At the DFT-r2SCAN level, wurtzite-structure Al₀.₆₇Sc₀.₃₃N with 8.33% of its cation sites occupied by Ga ((0001) layer biaxially strained by +1%, one Al₂₈Sc₁₆Ga₄N₄₈ quasirandom cell, no configurational averaging) (remark: not checked against measurements) shows an a-axis length of 3.301 Å and a cell parameter c of 4.975 Å.